| Crystal | Space group | Functional | Result |
|---|---|---|---|
| Ca1 Pt1 Rh1 Y1 | P4mm, No. 99 | r2SCAN | Y 4d orbital occupancy per atom 2.1; EF-referenced center of mass of the occupied Y 4d partial DOS -2.65 eV; Rh 4d orbital occupancy per atom 8.7; EF-referenced center of mass of the occupied Rh 4d partial DOS -1.95 eV; Pt 5d orbital occupancy per atom 9.2; EF-referenced center of mass of the occupied Pt 5d partial DOS -3.03 eV |
| Cu4 F8 Na1 | C2/m, No. 12 | r2SCAN+U | Cu 3d orbital occupancy per atom 9.4; EF-referenced center of mass of the occupied Cu 3d partial DOS -4.31 eV; F 2p orbital occupancy per atom 5.7; EF-referenced center of mass of the occupied F 2p partial DOS -5.86 eV |
| Ag1 F1 Se1 Sn1 | P4/nmm, No. 129 | r2SCAN | Ag 4d orbital occupancy per atom 9.8; mean energy of the filled silver 4d states measured from the valence band edge -4.09 eV; Sn 5s orbital occupancy per atom 1.9; mean energy of the filled tin 5s states measured from the valence band edge -5.56 eV; Sn 5p orbital occupancy per atom 1.0; mean energy of the filled tin 5p states measured from the valence band edge -4.35 eV |
| scandium digermanide | Cmcm, No. 63 | r2SCAN | Sc 3d orbital occupancy per atom 2.0; EF-referenced center of mass of the occupied Sc 3d partial DOS -1.93 eV; Ge 4s orbital occupancy per atom 1.4; EF-referenced center of mass of the occupied Ge 4s partial DOS -8.30 eV; Ge 4p orbital occupancy per atom 2.8; EF-referenced center of mass of the occupied Ge 4p partial DOS -3.03 eV |
| Ac1 Li1 Mg1 Se3 | P21/m, No. 11 | r2SCAN | Ac 6d orbital occupancy per atom 1.8; Ac 5f orbital occupancy per atom 0.5; mean energy of the filled actinium 5f states measured from the valence band edge -2.68 eV; Se 4p orbital occupancy per atom 5.0; mean energy of the filled selenium 4p states measured from the valence band edge -1.79 eV |
| C20H14Te2 | C2/c, No. 15 | r2SCAN+rVV10 | C 2p orbital occupancy per atom 3.1; mean energy of the filled carbon 2p states measured from the valence band edge -5.37 eV; H 1s orbital occupancy per atom 0.7; mean energy of the filled hydrogen 1s states measured from the valence band edge -6.01 eV; Te 5s orbital occupancy per atom 1.8; mean energy of the filled tellurium 5s states measured from the valence band edge -10.00 eV |
| Cr1 Eu1 O8 P2 | C2/c, No. 15 | r2SCAN+U | P 3p orbital occupancy per atom 1.0; EF-referenced center of mass of the occupied P 3p partial DOS -6.05 eV; O 2p orbital occupancy per atom 5.0; EF-referenced center of mass of the occupied O 2p partial DOS -3.79 eV |
| Ir5 Mg1 W4 | P4/mmm, No. 123 | r2SCAN | W 5d orbital occupancy per atom 4.9; EF-referenced center of mass of the occupied W 5d partial DOS -3.29 eV; Ir 5d orbital occupancy per atom 7.9; EF-referenced center of mass of the occupied Ir 5d partial DOS -3.46 eV |
| LiSr3Bi2H | Pnma | r2SCAN+rVV10 | Bi 6s orbital occupancy per atom 1.8; mean energy of the filled bismuth 6s states measured from the valence band edge -9.78 eV; Bi 6p orbital occupancy per atom 4.9; mean energy of the filled bismuth 6p states measured from the valence band edge -1.19 eV; H 1s orbital occupancy per atom 1.6; mean energy of the filled hydrogen 1s states measured from the valence band edge -3.47 eV |
| WPd9Cu2 | P4/mmm | r2SCAN | W 5d orbital occupancy per atom 4.7; EF-referenced center of mass of the occupied W 5d partial DOS -3.56 eV; Pd 4d orbital occupancy per atom 9.3; EF-referenced center of mass of the occupied Pd 4d partial DOS -2.95 eV; Cu 3d orbital occupancy per atom 9.8; EF-referenced center of mass of the occupied Cu 3d partial DOS -2.02 eV |
| Ga1 Ge2 La1 Mg1 | P3m1, No. 156 | r2SCAN | La 5d orbital occupancy per atom 2.1; EF-referenced center of mass of the occupied La 5d partial DOS -2.72 eV; La 4f orbital occupancy per atom 0.2; EF-referenced center of mass of the occupied La 4f partial DOS -1.57 eV; Ga 4s orbital occupancy per atom 1.1; EF-referenced center of mass of the occupied Ga 4s partial DOS -6.99 eV |
| Ag10 Sr1 Y1 | Pmmm, No. 47 | r2SCAN | Y 4d orbital occupancy per atom 2.0; EF-referenced center of mass of the occupied Y 4d partial DOS -2.21 eV; Ag 4d orbital occupancy per atom 9.9; EF-referenced center of mass of the occupied Ag 4d partial DOS -4.93 eV |